Calculated properties

amorphous Al2Ca2O5 on 4H-SiC / DFT-r2SCAN (remark: a learned potential made the glass) / density of the dielectric: 2.852 g cm⁻³ / insulator ε$_∞$: 2.837
amorphous Sr$_{0.7}$Al$_{0.3}$O$_{0.84}$N$_{0.21}$ on 4H-SiC / DFT-r2SCAN (remark: a learned potential made the glass) / density of the dielectric: 4.098 g cm⁻³ / insulator ε$_∞$: 3.549
amorphous Al$_{0.9}$Hf$_{0.1}$O$_{1.13}$N$_{0.28}$ on GaN / DFT-r2SCAN (remark: a learned potential made the glass) / density of the dielectric: 3.823 g cm⁻³ / insulator ε$_∞$: 3.201
amorphous Sr0.8Si0.2O1.2 on Si / DFT-r2SCAN (remark: a learned potential made the glass; this method failed its lab check) / density of the dielectric: 4.058 g cm⁻³ / insulator ε$_∞$: 2.974
amorphous Ti0.9Nb0.1O2.05 on GaN / DFT-r2SCAN (remark: a learned potential made the glass) / density of the dielectric: 3.210 g cm⁻³ / insulator ε$_∞$: 4.334
amorphous Nb$_{0.8}$Hf$_{0.2}$O$_{1.75}$N$_{0.44}$ on GaN / DFT-r2SCAN (remark: a learned potential made the glass) / density of the dielectric: 4.977 g cm⁻³ / insulator ε$_∞$: 4.921
amorphous Ti0.8Al0.2O1.9 on 4H-SiC / DFT-r2SCAN (remark: a learned potential made the glass) / density of the dielectric: 3.165 g cm⁻³ / insulator ε$_∞$: 4.156
amorphous Al$_{0.9}$Sm$_{0.1}$O$_{1.5}$ on GaN / DFT-r2SCAN (remark: a learned potential made the glass) / density of the dielectric: 3.564 g cm⁻³ / insulator ε$_∞$: 2.838
amorphous Al$_{0.9}$Hf$_{0.1}$O$_{1.55}$ on monolayer WS$_2$ / DFT-r2SCAN (remark: a learned potential made the glass; this method failed its lab check) / density of the dielectric: 3.883 g cm⁻³ / insulator ε$_∞$: 2.891
amorphous Al$_{0.8}$Ba$_{0.2}$O$_{1.4}$ on 4H-SiC / DFT-r2SCAN (remark: a learned potential made the glass) / density of the dielectric: 3.348 g cm⁻³ / insulator ε$_∞$: 2.614
amorphous Al1O0.33N0.78 on Ge / DFT-r2SCAN (remark: a learned potential made the glass; this method failed its lab check) / density of the dielectric: 3.034 g cm⁻³ / insulator ε$_∞$: 3.930
amorphous Al0.8Nd0.2O1.5 on GaN / DFT-r2SCAN (remark: a learned potential made the glass) / density of the dielectric: 3.902 g cm⁻³ / insulator ε$_∞$: 2.962
amorphous NbO$_{1.82}$N$_{0.45}$ on monolayer MoSe$_2$ / DFT-r2SCAN (remark: a learned potential made the glass; this method failed its lab check) / density of the dielectric: 4.174 g cm⁻³ / insulator ε$_∞$: 5.049
amorphous ScO$_{0.91}$N$_{0.39}$ on SiGe / DFT-r2SCAN (remark: a learned potential made the glass; this method failed its lab check) / density of the dielectric: 3.646 g cm⁻³ / insulator ε$_∞$: 5.119
amorphous Y$_2$O$_3$ on Si / DFT-r2SCAN (remark: a learned potential made the glass; this method failed its lab check) / density of the dielectric: 4.978 g cm⁻³ / insulator ε$_∞$: 3.784
amorphous Sc$_{0.8}$Y$_{0.2}$O$_{1.5}$ on monolayer MoS$_2$ / DFT-r2SCAN (remark: a learned potential made the glass; this method failed its lab check) / density of the dielectric: 3.964 g cm⁻³ / insulator ε$_∞$: 4.059
amorphous Al$_{0.7}$Mg$_{0.3}$O$_{1.35}$ on GaAs / DFT-r2SCAN (remark: a learned potential made the glass; this method failed its lab check) / density of the dielectric: 2.900 g cm⁻³ / insulator ε$_∞$: 2.679
amorphous Al0.8Zn0.2O1.4 on monolayer WS2 / DFT-r2SCAN (remark: a learned potential made the glass; this method failed its lab check) / density of the dielectric: 3.286 g cm⁻³ / insulator ε$_∞$: 2.785
amorphous Sr$_{0.8}$Al$_{0.2}$O$_{1.1}$ on 4H-SiC / DFT-r2SCAN (remark: a learned potential made the glass) / density of the dielectric: 4.175 g cm⁻³ / insulator ε$_∞$: 3.142
amorphous Sc$_{0.8}$Ta$_{0.2}$O$_{1.7}$ on GaN / DFT-r2SCAN (remark: a learned potential made the glass) / density of the dielectric: 4.777 g cm⁻³ / insulator ε$_∞$: 4.193
amorphous Ti$_{0.8}$Ta$_{0.2}$O$_{2.1}$ on Si / DFT-r2SCAN (remark: a learned potential made the glass; this method failed its lab check) / density of the dielectric: 3.971 g cm⁻³ / insulator ε$_∞$: 4.258
amorphous Nb$_{0.7}$Al$_{0.3}$O$_{2.2}$ on monolayer WSe$_2$ / DFT-r2SCAN (remark: a learned potential made the glass; this method failed its lab check) / density of the dielectric: 3.624 g cm⁻³ / insulator ε$_∞$: 3.648
amorphous Sc$_{0.7}$Ba$_{0.3}$O$_{0.82}$N$_{0.35}$ on AlGaAs$_2$ / DFT-r2SCAN (remark: a learned potential made the glass; this method failed its lab check) / density of the dielectric: 4.219 g cm⁻³ / insulator ε$_∞$: 4.472
amorphous Ti$_{0.9}$Zr$_{0.1}$O$_2$ on GaN / DFT-r2SCAN (remark: a learned potential made the glass) / density of the dielectric: 3.494 g cm⁻³ / insulator ε$_∞$: 4.691